DFT results

PBE gives CdHgBe3Se5 (#44) a longest distance from Hg to its first shell of neighbours of 2.670 Å.

PBE gives HgSnCO (R3m) (+3.6% shear strain between [1-100] and [0001]) (remark: doubtful) a longest distance from Hg to its first shell of neighbours of 2.525 Å.

r2SCAN predicts that HgZnS2 (#8) (ε_[010] = -1.5%, uniaxial) has a longest distance from Hg to its first shell of neighbours of 2.561 Å and a mean transverse strain of 0.468 %.

PBEsol gives MgCd2HgTe4 (#6) (ε_[010] = -0.75%, uniaxial) a longest distance from Hg to its first shell of neighbours of 2.826 Å and a mean transverse strain of 0.260 %.

r2SCAN gives H2HgSnO4 (#26) (under biaxial strain of -1% in the (001) plane) a longest distance from Hg to its first shell of neighbours of 2.691 Å and a strain normal to the (001) plane of 0.988 %.

PBE gives Cd4HgS2Te3 (#8) (under biaxial strain of +1% in the (100) plane) a longest distance from Hg to its first shell of neighbours of 2.879 Å and a strain normal to the (100) plane of -0.994 %.

PBEsol gives BeHgZn2Te4 (#6) (under biaxial strain of +1.5% in the (001) plane) a longest distance from Hg to its first shell of neighbours of 2.788 Å and a strain normal to the (001) plane of -1.159 %.

PBE+D3(BJ) gives HgPBr (#8) (under biaxial strain of -1.5% in the (001) plane) a longest distance from Hg to its first shell of neighbours of 2.516 Å and a strain normal to the (001) plane of 0.560 %.